Formula & Space group & Functional & Calculated band gap [eV] \\
\hline
Sr$_3$UZr$_2$N$_6$ & C2/m, No. 12 & HSE06 & 0.00 \\
NaScB4H16 & Cmcm & GW (G0W0@r²SCAN) & 8.58 \\
BaEuCu$_2$Se$_2$F$_2$ & P4mm, No. 99 & r2SCAN & 0.42 \\
LiBaScBr$_6$ & P-31c, No. 163 & r²SCAN+rVV10 & 3.73 \\
BaLa$_4$Se$_5$ & C2/m, No. 12 & HSE06 & 0.00 \\
K$_2$Pd$_3$Te$_4$ & Fmmm, No. 69 & HSE06 & 0.60 \\
ScWMoO$_6$ & P-31c, No. 163 & HSE06 & 2.12 \\
Y3NiSe2 & Immm & r2SCAN & 0.00 \\
SrSc$_2$Ir$_9$ & R-3m, No. 166 & r2SCAN & 0.00 \\
Ca$_3$CoRhO$_6$ & P-1, No. 2 & HSE06 & 1.61 \\
Mn2PdCuSb2 & R3m & r2SCAN & 0.00 \\
Cu(NH$_3$)$_5$F$_2$·NH$_3$ & P2$_1$, No. 4 & r²SCAN+rVV10 & 1.87 \\
Ba3CrN3 & Cmcm & HSE06 & 0.11 \\
Ba$_6$Sb$_3$O & Cmc2$_1$, No. 36 & HSE06 & 0.00 \\
Ta$_3$Co$_5$B$_2$ & P4/mbm, No. 127 & r2SCAN & 0.00 \\
Rb$_4$Np$_3$PuO$_{12}$ & Fmmm, No. 69 & HSE06 & 2.36 \\
Y$_2$Pd$_3$CuGe$_4$ & P-4m2, No. 115 & r2SCAN & 0.00 \\
C11H19NO6 & P-1 & HSE06 & 6.46 \\
V$_2$MoSi$_6$ & C222, No. 21 & r2SCAN & 0.00 \\
Mg2CrNb2O8 & C2/c & HSE06 & 1.76 \\
LiCuP$_2$O$_6$ & C2/c, No. 15 & r2SCAN & 2.55 \\
CuO & P4$_2$/mmc, No. 131 & HSE06 & 2.71 \\
Ba$_3$AgSn$_3$ & C2/m, No. 12 & r2SCAN & 0.00 \\
Sr$_2$BiNbO$_6$ & Pn-3, No. 201 & HSE06 & 3.20 \\
Na$_2$VO(SO$_4$)$_2$ & P2$_1$2$_1$2$_1$, No. 19 & HSE06 & 4.17 \\
C2H5N11O2 & P-1 & HSE06 & 3.30 \\
RbTi$_3$NbO$_9$ & Pmn2$_1$, No. 31 & HSE06 & 4.09 \\
MgTiPt$_{14}$ & P4/mmm, No. 123 & r2SCAN & 0.00 \\
C$_{13}$H$_{18}$N$_4$O$_2$ & P-1, No. 2 & HSE06 & 4.85 \\
C15H14Cl2N2O2 & P-1 & HSE06 & 4.20 \\
In4SbAs3 & P-43m & GW (G0W0@HSE06) & 0.20 \\
Cs$_3$AgSe & P2$_1$/m, No. 11 & HSE06 & 0.16 \\